Within DFT-HSE06, TaWIr3Co3 (Amm2) (at 5 GPa) is found to have a near-Fermi-level density of states (DOS, window half-width ≈ 0.2 eV) of 0.156 states/eV per atom, a spin polarization near the Fermi level of 23.67 % and a largest on-site spin moment of 1.774 μ_B. LiPtNiGa (F-43m) was studied in DFT-PBEsol, where its near-Fermi-level density of states (DOS, window half-width ≈ 0.2 eV) equals 0.455 states/eV per atom and its mean Fermi speed equals 5.277 10⁵ m/s. Within DFT-PBEsol, CoNi4 (I4/m) (shear strain of +3% between the [110] and [001] directions) is found to have a near-Fermi-level density of states (DOS, window half-width ≈ 0.2 eV) of 1.320 states/eV per atom, a spin polarization near the Fermi level of -74.80 %, a largest on-site spin moment of 1.708 μ_B, a strain energy of 4.642 meV/atom and a shearing stress of 4.787 GPa. Cd7Cu (Fmmm) (on the lattice of Ag7Cu) was studied in DFT-r2SCAN, where its near-Fermi-level density of states (DOS, window half-width ≈ 0.2 eV) equals 0.311 states/eV per atom. Within DFT-PBEsol, Ca2AlGaN2 (P4mm) (at the lattice parameters of Ca2InGaN2) (remark: doubtful: the k-mesh, or the interpolation on it, may be too coarse) is found to have a near-Fermi-level density of states (DOS, window half-width ≈ 0.2 eV) of 0.146 states/eV per atom. Within DFT (LDA), IrCu4Ag (P3m1) (ε_[11-20] = +3%, uniaxial) (remark: doubtful: the average over energy may be far from the value at the Fermi level itself, and can even change the other way) is found to have a near-Fermi-level density of states (DOS, window half-width ≈ 0.2 eV) of 0.508 states/eV per atom. Within DFT-r2SCAN, PtPdTe3Se (P3m1) is found to have a near-Fermi-level density of states (DOS, window half-width ≈ 0.2 eV) of 0.443 states/eV per atom, a modulus of rigidity (Hill average) of 25.09 GPa, a Hill Young's modulus E_H of 64.23 GPa, a stiffness matrix element C11 of 138.7 GPa, a stiffness matrix element C12 of 48.70 GPa and a stiffness matrix element C13 of 28.40 GPa. BaSrPt2Pb6 (Amm2) was studied in DFT-HSE06, where its near-Fermi-level density of states (DOS, window half-width ≈ 0.2 eV) equals 0.374 states/eV per atom. Within DFT-r2SCAN, Ni2HfSi (Pmma) is found to have a near-Fermi-level density of states (DOS, window half-width ≈ 0.2 eV) of 0.497 states/eV per atom. Within DFT-PBEsol, Nb4TaC5 (I4/m) is found to have a near-Fermi-level density of states (DOS, window half-width ≈ 0.2 eV) of 0.355 states/eV per atom, a modulus of rigidity (Hill average) of 212.8 GPa, a Hill Young's modulus E_H of 524.2 GPa, a stiffness matrix element C11 of 671.7 GPa, a stiffness matrix element C12 of 165.4 GPa and a stiffness matrix element C13 of 139.2 GPa. Within DFT-r2SCAN, Mg4In3Cd (P4/mmm) is found to have a near-Fermi-level density of states (DOS, window half-width ≈ 0.2 eV) of 0.332 states/eV per atom. NiCu5Pd3 (Imm2) was studied in DFT-r2SCAN, where its near-Fermi-level density of states (DOS, window half-width ≈ 0.2 eV) equals 0.598 states/eV per atom.